a-InGaZnO₄ at a low density of 5.24 g/cm³, H atom (of a hydroxyl; nearest O at 0.972 and 2.28 Å; its O has Zn at 2.01 Å (which has 4 O), In at 2.26 Å (6 O), In at 2.29 Å (3 O)) at interstitial H (charge -1; as a hydroxyl; nearest metals Zn at 2.4 Å, Ga at 2.6 Å, In at 2.6 Å, In at 2.7 Å and Ga at 2.9 Å) by r2SCAN meta-GGA (remark: such values missed their lab check, which had only other elements; a learned potential made the glass; metals trap two of the electrons, and in HSE06 such forms are almost never as stable as charge +1) => ²H NMR quadrupolar coupling parameter C_Q 0.280 MHz, EFG asymmetry parameter η 0.04